compound & symmetry & functional & result & experiment \\
\hline
InPBr & P-3m1 & r²SCAN+rVV10 & crystallographic density Dx 4.18 g/cm^3; formation energy ΔEcp relative to the most competing phases 105 meV atom⁻¹; E_coh 3.06 eV atom⁻¹ & - \\
InPd2Sc2 & Cmmm & DFT (r2SCAN) & crystallographic density Dx 7.09 g/cm^3; formation energy ΔEcp relative to the most competing phases 59 meV atom⁻¹; E_coh 4.54 eV atom⁻¹; DOS at EF 0.44 per eV per atom & - \\
vacancy-ordered double perovskite rubidium hexaiodostannate & P4/mnc & DFT (r2SCAN) & crystallographic density Dx 4.41 g/cm^3; formation energy ΔEcp relative to the most competing phases -10 meV atom⁻¹; E_coh 2.39 eV atom⁻¹ & - \\
lead selenide & R3c & r²SCAN+rVV10 & crystallographic density Dx 7.54 g/cm^3; E_coh 3.45 eV atom⁻¹ & PbSe (Fm-3m): cohesive energy = 523 kJ/mol (heats of formation); PbSe (clausthalite, Fm-3m): density = 8.1 g/cm³ (288 K) \\
CdNH2I & Pmma & optB86b-vdW & crystallographic density Dx 4.58 g/cm^3; formation energy ΔEcp relative to the most competing phases -13 meV atom⁻¹ & - \\
rock-salt beryllium oxide & - & DFT (r2SCAN) & crystallographic density Dx 3.50 g/cm^3; formation energy ΔEcp relative to the most competing phases 504 meV atom⁻¹; E_coh 5.79 eV atom⁻¹ & BeO (P63mc): cohesive energy = 1183.1 kJ/mol (298 K, standard enthalpy of atomisation); BeO (wurtzite, P63mc): density = 3.01 g/cm³ (X-ray density) \\
Ni2KO3 & R-3m & r²SCAN+rVV10 & crystallographic density Dx 4.11 g/cm^3; formation energy ΔEcp relative to the most competing phases 23 meV atom⁻¹; E_coh 4.52 eV atom⁻¹; DOS at EF 0.56 per eV per atom & - \\
Mg2Rb2AsP & P-6m2 & r²SCAN+rVV10 & crystallographic density Dx 2.96 g/cm^3; formation energy ΔEcp relative to the most competing phases 160 meV atom⁻¹; E_coh 2.64 eV atom⁻¹ & - \\
orthorhombic lead bromide & - & r²SCAN+rVV10 & crystallographic density Dx 6.73 g/cm^3; formation energy ΔEcp relative to the most competing phases -393 meV atom⁻¹; E_coh 3.08 eV atom⁻¹ & density = 6.66 g/cm³, cohesive energy = 2.4 eV per atom \\
WLi2NaO3F3 & P2_1/m & r²SCAN+rVV10 & crystallographic density Dx 4.74 g/cm^3; formation energy ΔEcp relative to the most competing phases 38 meV atom⁻¹; E_coh 5.17 eV atom⁻¹ & - \\
VZn3 & Pm-3m & DFT (PBE) & crystallographic density Dx 7.34 g/cm^3; formation energy ΔEcp relative to the most competing phases -22 meV atom⁻¹; E_coh 2.23 eV atom⁻¹; DOS at EF 0.49 per eV per atom & - \\
InPd2 & P6_3/mmc & DFT (r2SCAN) & crystallographic density Dx 10.89 g/cm^3; E_coh 4.07 eV atom⁻¹; DOS at EF 0.305 per eV per atom & - \\
Au2HgO4 & I4_1/a & DFT (r2SCAN) & crystallographic density Dx 11.80 g/cm^3; formation energy ΔEcp relative to the most competing phases -74 meV atom⁻¹; E_coh 2.96 eV atom⁻¹ & - \\
LiSiBO4 & I-4 & DFT (r2SCAN) & crystallographic density Dx 2.78 g/cm^3; formation energy ΔEcp relative to the most competing phases 65 meV atom⁻¹; E_coh 6.11 eV atom⁻¹ & - \\
orthorhombic dimanganese boride & - & DFT (r2SCAN) & crystallographic density Dx 7.29 g/cm^3; formation energy ΔEcp relative to the most competing phases 37 meV atom⁻¹; E_coh 4.49 eV atom⁻¹; DOS at EF 0.22 per eV per atom & density = 7.19 g/cm³ (orthorhombic, FeCrB type, single crystal, X-ray diffraction) \\
BiLi11O8 & P-3m1 & DFT (r2SCAN) & crystallographic density Dx 3.84 g/cm^3; formation energy ΔEcp relative to the most competing phases 36 meV atom⁻¹; E_coh 3.96 eV atom⁻¹ & - \\
CrTiO4 & Pmn21 & r²SCAN+U & crystallographic density Dx 4.17 g/cm^3; formation energy ΔEcp relative to the most competing phases 86 meV atom⁻¹; DOS at EF 0.08 per eV per atom & - \\
WMnCl7 & P1 & r²SCAN+rVV10 & crystallographic density Dx 3.64 g/cm^3; formation energy ΔEcp relative to the most competing phases 28 meV atom⁻¹; E_coh 3.61 eV atom⁻¹ & - \\
TiCeGe & P4/nmm & DFT (PBE) & crystallographic density Dx 6.57 g/cm^3; formation energy ΔEcp relative to the most competing phases 14 meV atom⁻¹; E_coh 5.04 eV atom⁻¹; DOS at EF 1.91 per eV per atom & - \\
ScIr4Al8 & I4/mmm & DFT (PBE) & crystallographic density Dx 8.39 g/cm^3; formation energy ΔEcp relative to the most competing phases 99 meV atom⁻¹; E_coh 5.41 eV atom⁻¹; DOS at EF 0.46 per eV per atom & - \\
Ag2LaBS4 & I-42m & DFT (r2SCAN) & crystallographic density Dx 5.27 g/cm^3; formation energy ΔEcp relative to the most competing phases 29 meV atom⁻¹; E_coh 4.45 eV atom⁻¹ & - \\
TaSbO4F2 & Ima2 & DFT (r2SCAN) & crystallographic density Dx 4.68 g/cm^3; E_coh 5.42 eV atom⁻¹ & - \\
MnHgO3 & R-3c & r²SCAN+U & crystallographic density Dx 9.38 g/cm^3; formation energy ΔEcp relative to the most competing phases 134 meV atom⁻¹ & - \\
MoO2-type technetium dioxide & - & DFT (r2SCAN) & crystallographic density Dx 6.67 g/cm^3; formation energy ΔEcp relative to the most competing phases -381 meV atom⁻¹; E_coh 5.65 eV atom⁻¹ & density = 6.9 g/cm³ \\